First-principles data

B13Ge2 [R-3m]
functional: PET-OMAD-S (machine-learned potential)
bulk modulus: 138 GPa

SnSe2, two-dimensional structure
functional: SCAN
remark: doubtful: the differences between the cells may be largely numerical noise or rounding
lowest optical phonon at the zone centre (negative if imaginary): 113.5 cm⁻¹